First-principles data

At the r²SCAN level, ordered HfGa1.5Al0.5 (Cmmm) shows a states at the Fermi level of 0.29 per eV per atom.

At the r²SCAN level, Ti6PdSn (Pm-3) shows a nearest neighbours (Ti–Ti) of 2.48 Å, a nearest neighbours (Ti–Pd) of 2.85 Å and a nearest neighbours (Ti–Sn) of 2.89 Å.

According to r²SCAN, LaY4Se5 (R-3m) has a nearest neighbours (Y–Se) of 2.86 Å and a nearest neighbours (La–Se) of 3.04 Å.

At the r2SCAN+rVV10 level, the 119Sn Mössbauer spectrum of Au1 Ba1 Sn1 Te3 (P2_1/m) shows an isomer shift against CaSnO3 or SnO2 (Sn) of 3.09 mm/s, a quadrupole splitting (Sn) of 0.28 mm/s, a field gradient Vzz (Sn) of -3.24 ×10²¹ V/m² and a field gradient's asymmetry (Sn) of 0.52.

At the r²SCAN level, Sc6AgTe2 (P-62m) shows an electrons per atom (filled shells, Sc 3d) of 2.0, a band centre from the Fermi level (filled shells, Sc 3d) of -1.34 eV, an electrons per atom (filled shells, Ag 4d) of 9.7, a band centre from the Fermi level (filled shells, Ag 4d) of -5.72 eV, an electrons per atom (filled shells, Te 5s) of 1.7 and a band centre from the Fermi level (filled shells, Te 5s) of -12.76 eV.

At the r²SCAN level, Al1 Fe1 Pu1 (C2/m) shows a states at the Fermi level per eV per atom of its element (Pu 6d) of 0.32, a states at the Fermi level per eV per atom of its element (Pu 5f) of 1.08, a states at the Fermi level per eV per atom of its element (Fe 3d) of 0.41 and a states at the Fermi level per eV per atom of its element (Al 3p) of 0.18.

According to r2SCAN+rVV10, RbGaTe2 (I4/mcm) has an electrons per atom (filled shells, Rb 4p) of 6.0, a band centre from the valence band top (filled shells, Rb 4p) of -11.09 eV, an electrons per atom (filled shells, Ga 4s) of 1.1, a band centre from the valence band top (filled shells, Ga 4s) of -6.30 eV, an electrons per atom (filled shells, Ga 4p) of 1.9 and an electrons per atom (filled shells, Te 5s) of 1.7.

At the r²SCAN level, As5 Sb1 Sc6 (C2/m) shows a volume of 21 Å³/atom.

At the r²SCAN level, B2 F8 In3 (R-3m) shows a states at the Fermi level of 0.15 per eV per atom.

At the r²SCAN level, Ag2 La4 N1 (C2/m) shows a bulk modulus of 54 GPa.

At the r²SCAN level, Ba1 Gd2 O4 (Fd-3m) shows a field gradient Vzz (Ba) of 0.00 ×10²¹ V/m², a field gradient Vzz (Gd) of -22.2 ×10²¹ V/m², a field gradient's asymmetry (Gd) of 0.00, a quadrupole coupling size (Gd) of 683 MHz, a highest NQR line (Gd) of 341 MHz and a field gradient Vzz (O) of -2.11 ×10²¹ V/m².

According to r²SCAN, In4GaSn5 (Cmmm) has a resistivity times mean free path along worst axis of 10.8 ×10⁻¹⁶ Ω m².